Within r2SCAN+rVV10, the As4 Hg1 Mg1 Sn2 (101) surface (I-4, No. 82) (remark: may be polar) is found to have a surface energy per unit area of 0.71 J m⁻². the Ba1 Cu1 Sb2 (112) surface (P4/nmm, No. 129) was studied in r2SCAN+rVV10, where its surface energy per unit area equals 0.66 J m⁻². Within r2SCAN meta-GGA, the Ga2 Mg1 Tb2 (100) surface (P4/mbm, No. 127) is found to have a surface energy per unit area of 1.32 J m⁻². Within r2SCAN meta-GGA, the (100) surface of Mg2TaN3 (Cmc21) is found to have a surface energy per unit area of 1.33 J m⁻².